First-principles data

| crystal | space group | method | remark | result |
|---|---|---|---|---|
| LiIr2Al | Fm-3m | r²SCAN | - | average volume per atom 12.7 Å³ per atom |
| AgLiO₂ | P4/mbm, no. 127 | r²SCAN | - | computed Eg^dir 1.61 eV |
| LuLaAs | I4/mmm, no. 139 | r²SCAN+rVV10 | the magnetic order is undecided | highest magnetic moment on any atom 0.20 μ_B; saturation magnetisation μ_0M_s 0.00 T; Fermi-level spin polarization magnitude 0.0 %; E(lowest non-FM order) − E(FM) -2.6 meV per magnetic atom |
| 3-fold coordinated VO in HfO₂ for Δμ(O) = −1.5 eV | - | r²SCAN (Freysoldt) | - | relaxation energy for the first trapped electron 1.11 eV; correlation energy (U) 0.561 eV; BE 0.000 eV |